First-principles data

- film of Os(0001) on BeO(11−20): r2SCAN+rVV10 vertical distance across the interface 2.21 Å